DFT results

Formula; Space group; Theory; Incompressibility [GPa]
skutterudite EuPt4Ge12; -; DFT (r2SCAN); 113
stannite Cu2CdSiTe4; -; r2SCAN+rVV10; 57
Hf3SeS; P4/nmm; r2SCAN+D4; 74
Rb4Sr4BiV3O16; P-1; DFT (r2SCAN); 50